DFT results

Formula  Symmetry  Case  Functional  Remark  Result
ScAgAs2  P4/nmm  (100) surface, 9.6 Å film  PBEsol  -  N(E) within ~0.2 eV of E$_{F}$ 0.297 states/eV per atom
Ag$_{2}$Mg$_{4}$Ca (001) surface  P4$_{2}$/mnm, no. 136  thickness t = 6.8 Å  LDA  doubtful  N(E) within ~0.2 eV of E$_{F}$ 0.523 states/eV per atom
Zn$_{5}$Pd$_{2}$  -  (100) slab, ca. 13 Å thick, outermost zinc exchanged for magnesium  PBEsol  -  N(E) within ~0.2 eV of E$_{F}$ 0.368 states/eV per atom
PdRh$_{2}$Ru (110) surface  P4/mmm, no. 123  thickness t = 7.6 Å  optB88-vdW  -  N(E) within ~0.2 eV of E$_{F}$ 1.357 states/eV per atom
Nb$_{3}$Si$_{2}$ (100) surface  P4/mbm, no. 127  thickness t = 10.1 Å  HSE06  -  N(E) within ~0.2 eV of E$_{F}$ 0.466 states/eV per atom
AlY$_{3}$ (111) surface  Pm$\bar{3}$m, no. 221  thickness t = 10.9 Å  r2SCAN+SOC  -  N(E) within ~0.2 eV of E$_{F}$ 1.283 states/eV per atom
Fe3Ge2  R-3m  (10-11) surface, 4.2 Å film  PBEsol  -  N(E) within ~0.2 eV of E$_{F}$ 0.803 states/eV per atom; spin polarization ratio near the Fermi energy -2.01 %; maximum local spin moment 2.279 Bohr magnetons
Sn$_{2}$AuCo$_{3}$ (10$\bar{1}$0) surface  P$\bar{3}$m1, no. 164  thickness t = 3.7 Å  LDA  doubtful  N(E) within ~0.2 eV of E$_{F}$ 1.797 states/eV per atom
Ir$_{2}$LaGeP (100) surface  P4/nmm, no. 129  thickness t = 4.1 Å  r2SCAN+SOC  doubtful  N(E) within ~0.2 eV of E$_{F}$ 0.663 states/eV per atom
In$_{3}$Zn$_{2}$  -  (100) slab, ca. 11 Å thick, outermost indium exchanged for gallium  EV93  doubtful  N(E) within ~0.2 eV of E$_{F}$ 0.464 states/eV per atom
CaCo4In6  I-42m  (001) surface, 9.5 Å film  HSE06  -  N(E) within ~0.2 eV of E$_{F}$ 0.370 states/eV per atom; maximum local spin moment 1.853 Bohr magnetons
Zn$_{2}$BaSb$_{2}$  P4/nmm, no. 129  -  r2SCAN  doubtful  N(E) within ~0.2 eV of E$_{F}$ 0.321 states/eV per atom